DFT results

transition-state theory on r2SCAN+rVV10 run on native oxide of tungsten, modeled as amorphous WO3 with 4.1 OH per nm², reaction Hf(NMe2)4 → HfC8H24N4(H2)* (in which the surface's O-H bond parts, with what it took from the surface in brackets; Hf(NMe2)4 = tetrakis(dimethylamido)hafnium), 1.46 nm² cell, gas at 10 Pa (remark: this method missed its lab check on sticking probabilities; no saddle was found; one patch of a glass that a learned potential made) finished: log10(r_fwd / s⁻¹) per site at 250 °C, reverse reaction neglected = 4.1
transition-state theory on r2SCAN+rVV10 run on clean Mo(110), reaction MoCl5 → MoCl4* + Cl* at a full inhibitor layer of pyridine (bound by pyridine → C5H4N* + ½ H2; 4.6 per nm²), 1.54 nm² cell, gas at 10 Pa (remark: not checked against measurements; each molecule is taken to wait as the bound ion; the adsorbed precursor is ionized, so this holds only at about one per cell; with estimated vibrations) finished: log10(r_fwd / s⁻¹) per site at 400 °C, reverse reaction neglected = 4.1
transition-state theory on optB88-vdW//r2SCAN+rVV10 run on disordered RuO2 layer on Ru(0001), with 3.8 OH per nm² (a model of ruthenium's native oxide), reaction HfCl4 → HfCl3* + Cl* at a full inhibitor layer of bis(dimethylamino)dimethylsilane (bound by SiMe2(NMe2)2 + H* → SiC4H12N* + C2H7N; 1.9 per nm²), 1.57 nm² cell, gas at 10 Pa (remark: not checked against measurements; its electronic state is in doubt; one patch of a glass that a learned potential made; with estimated vibrations) finished: log10(r_fwd / s⁻¹) per site at 250 °C, reverse reaction neglected = 4.1
transition-state theory on r2SCAN+rVV10 run on bare C54-TiSi2(001), reaction C2H3O2* → C2H3O* + O* at a full inhibitor layer of acetic acid (bound by AcOH → C2H3O2* + H*; 3.2 per nm²), 1.57 nm² cell (remark: this method missed its lab check on layers' densities and losses; no saddle was found; the slab has a lower form) finished: log10(r_fwd / s⁻¹) per site at 250 °C, reverse reaction neglected = 11.7
transition-state theory on rev-vdW-DF2//r2SCAN+rVV10 run on bare Ru(10-10), reaction MoO2Cl2 → MoO2Cl* + Cl*, 0.92 nm² cell, gas at 10 Pa (remark: this method missed its lab check on sticking probabilities; its electronic state is in doubt; no saddle was found; r2SCAN+rVV10's magnetism here may be an artefact; the path is probably at a poor site) finished: log10(r_fwd / s⁻¹) per site at 250 °C, reverse reaction neglected = 4.2
transition-state theory on rev-vdW-DF2//r2SCAN+rVV10 run on bare Si0.5Ge0.5(100), with buckled dimers (p(2×2)), reaction SiH3Cl → SiH3* + Cl*, 1.22 nm² cell, gas at 10 Pa (remark: this method missed its lab check on sticking probabilities; a lower path may exist; no saddle was found; one random arrangement of the alloy) finished: log10(r_fwd / s⁻¹) per site at 250 °C, reverse reaction neglected = 4.5
transition-state theory on rev-vdW-DF2//r2SCAN+rVV10 run on bare TiN(100), reaction [C4H7O]* + MoOCl4 → Cl* + [C4H7O]MoOCl3* at a full inhibitor layer of butanal (bound by butanal → C4H7O* + ½ H2; 5.6 per nm²), 1.78 nm² cell, gas at 10 Pa (remark: not checked against measurements; each molecule is taken to wait as the bound ion; no saddle was found; the adsorbed precursor is ionized, so this holds only at about one per cell; the products lie above the transition state; with estimated vibrations) finished: log10(r_fwd / s⁻¹) per site at 400 °C, reverse reaction neglected = 0.2
transition-state theory on ωB97M-V//r2SCAN+rVV10 run on amorphous Al2O3 surface with an OH density of 7.2 nm⁻², reaction O-H* + IMe → O* and (IMe·H)* (IMe = 1,3-dimethylimidazol-2-ylidene), 1.11 nm² cell, gas at 10 Pa (remark: r2SCAN+rVV10 missed its lab check on sticking probabilities; no saddle was found; one patch of a glass that a learned potential made; the slab has a lower form) finished: log10(r_fwd / s⁻¹) per site at 250 °C, reverse reaction neglected = 4.4
transition-state theory on rev-vdW-DF2//r2SCAN+rVV10 run on amorphous InGaZnO4 surface with an OH density of 6.9 nm⁻², reaction MoO2Cl2 → MoO2Cl* + Cl*, 1.16 nm² cell, gas at 10 Pa (remark: this method missed its lab check on sticking probabilities; no saddle was found; one patch of a glass that a learned potential made; the adsorbed molecule has a nearly broken bond; the slab has a lower form) finished: log10(r_fwd / s⁻¹) per site at 250 °C, reverse reaction neglected = 4.2
transition-state theory on r2SCAN+rVV10 run on wurtzite CoO(0001) with 5.7 bridging OH per nm² (a model of native cobalt oxide), reaction [C2H3O2]* + MoO2Cl2 → Cl* + [C2H3O2]MoO2Cl* at a full inhibitor layer of acetic acid (bound by AcOH + OH* → C2H3O2* + H2O; 5.7 per nm²), 1.40 nm² cell, gas at 10 Pa (remark: not checked against measurements; from a constrained structure, not a true saddle; its electronic state is in doubt; with estimated vibrations) finished: log10(r_fwd / s⁻¹) per site at 400 °C, reverse reaction neglected = 3.6
transition-state theory on rev-vdW-DF2//r2SCAN+rVV10 run on clean W(110), reaction HfCp2Cl2 → Hf(C5H5)2Cl* + Cl* (HfCp2Cl2 = dichlorobis(cyclopentadienyl)hafnium) at a full inhibitor layer of butanethiol (bound by BuSH → C4H9* + S* + ½ H2; 2.7 per nm²), less one molecule per cell,, 1.48 nm² cell, gas at 10 Pa (remark: not checked against measurements; the inhibitors move aside, over an unknown barrier; with estimated vibrations) finished: log10(r_fwd / s⁻¹) per site at 250 °C, reverse reaction neglected = 4.1
transition-state theory on HSE06-D3(BJ)//r2SCAN+rVV10 run on model SiOCH: methylated a-SiO2, 2.8 Si-CH3 nm⁻², 1.4 OH nm⁻², reaction O-H* + IiPr → O* and (IiPr·H)* (IiPr = 1,3-diisopropylimidazol-2-ylidene), 1.45 nm² cell, gas at 10 Pa (remark: r2SCAN+rVV10 missed its lab check on sticking probabilities; no saddle was found; one patch of a glass that a learned potential made; the slab may have a lower form) finished: log10(r_fwd / s⁻¹) per site at 250 °C, reverse reaction neglected = 4.3